1. Rb2ZnGeSe4 (space group I-42m), P substituting for Se, 1 in 16: DD-r²SCANH theoretical widest gap near the Fermi level 1.991 eV, theoretical gap between filled and empty levels 1.991 eV, net spin moment of the cell 1 μB, largest spin moment on one atom 0.462 μB
2. monoclinic In4Ga2PAs5 (space group #6): HSE06 theoretical widest gap near the Fermi level 0.719 eV, theoretical gap between filled and empty levels 0.719 eV
3. wurtzite cadmium(II) sulfide, Hg_Cd, 1 out of 18: PBEsol theoretical widest gap near the Fermi level 0.986 eV, theoretical gap between filled and empty levels 0.986 eV; vs measured: undoped CdS (greenockite, P63mc): band gap = 2.4 eV
4. delafossite copper indium oxide, Sb_In, 1 out of 7: HSE06 theoretical widest gap near the Fermi level 2.174 eV, theoretical gap between filled and empty levels 2.174 eV